Simulation summary

According to r2SCAN molecular dynamics, one impact of a neutral 8 eV He atom on bare W(100) slab (incident along the normal, on a line that passes 1.36 Å from W at the top and 1.23 Å from W 1.5 Å below the top, slab at 0 K) (remark: one trajectory, not a mean) has an end-of-run kinetic energy of the non-escaping atoms at t = 125 fs of 0.44 eV, a change in potential energy ΔU at the end of the trajectory, t = 125 fs of 0.59 eV and an energy lost to the surrounding solid (modeled as damping) by the end of the simulation at 125 fs of 0.06 eV.